PdCo<sub>2</sub>NiSi<sub>8</sub> [C2/m, no. 12] was studied in LDA (remark: doubtful: it includes the strain energy of another functional's geometry), where its E<sub>form</sub> equals -0.51 eV atom⁻¹.
HfSSe [C2/m, no. 12] was studied in r2SCAN+rVV10 (remark: doubtful: it includes the strain energy of another functional's geometry), where its E<sub>form</sub> equals -1.72 eV atom⁻¹.